First-principles data

- NaNi2Si2 in I4/mmm, (103) surface, no spin: DFT (r2SCAN) surface energy σ 1.06 J m-2
- Pt$_{3}$In$_{3}$Sn$_{4}$ in Im$\bar{3}$m, No. 229, (211) surface plane: DFT (r2SCAN) surface energy σ 0.54 J m-2
- Cr$_{2}$Ti$_{2}$N$_{5}$ in C2/m, No. 12, (011) surface plane: DFT (r2SCAN) surface energy σ 1.44 J m-2
- Ni$_{6}$IrCu in P$\bar{6}$m2, No. 187, (20$\bar{2}$1) surface plane: DFT (r2SCAN) surface energy σ 2.23 J m-2
- Na$_{2}$O$_{2}$ (disodium peroxide) in P$\bar{6}$2m, No. 189, (11$\bar{2}$0) surface plane: DFT-PBEsol surface energy σ 0.55 J m-2
- Cu4S3 in R-3m, (0001) surface: DFT (r2SCAN) surface energy σ 0.29 J m-2
- SrCu$_{2}$ThS$_{4}$ in P2/m, No. 10, (100) surface plane: DFT (r2SCAN) surface energy σ 0.29 J m-2
- Sc$_{2}$CoAl$_{3}$ in P6$_{3}$/mmc, No. 194, (21$\bar{3}$0) surface plane: DFT (r2SCAN) surface energy σ 1.65 J m-2
- Fe$_{2}$Rh$_{3}$Al in P$\bar{3}$m1, No. 164, (11$\bar{2}$0) surface plane: DFT (r2SCAN) surface energy σ 2.08 J m-2
- Zr$_{4}$CuAl$_{7}$ in R$\bar{3}$m, No. 166, (01$\bar{1}$2) surface plane: DFT (r2SCAN) surface energy σ 1.79 J m-2
- NbO$_{2}$ (niobium(IV) oxide) in P2$_{1}$/c, No. 14, (11$\bar{1}$) surface plane: DFT (r2SCAN) surface energy σ 1.09 J m-2
- Na$_{4}$Ag$_{4}$GaAl$_{7}$O$_{16}$ in P1, No. 1, (011) surface plane: DFT (r2SCAN) (remark: may be polar) surface energy σ 1.33 J m-2
- BiZnO$_{3}$ in R3, No. 146, (0001) surface plane: DFT (r2SCAN) surface energy σ 0.55 J m-2
- Pd2Cu in I4/mmm, (103) surface: DFT (r2SCAN) surface energy σ 1.57 J m-2
- In$_{2}$Zr$_{6}$P$_{3}$S$_{6}$ in P6$_{3}$/m, No. 176, (0001) surface plane: DFT (r2SCAN) surface energy σ 0.07 J m-2
- Ta$_{4}$O$_{9}$ in C2/c, No. 15, (010) surface plane: DFT (r2SCAN) surface energy σ 1.28 J m-2